First-principles data

1. Ru<sub>5</sub>Rh (No. 187): DFT-PBE DOS near E<sub>F</sub> (about ±0.2 eV) 0.871 states/eV per atom
2. CAS2 (CaAl<sub>2</sub>Si<sub>2</sub>O<sub>8</sub>) (No. 165): DFT-PBE ΔH<sub>f</sub> -3.01 eV per atom [experiment: CaAl2Si2O8 (P-1): formation enthalpy = -4223.7 kJ/mol (298 K)]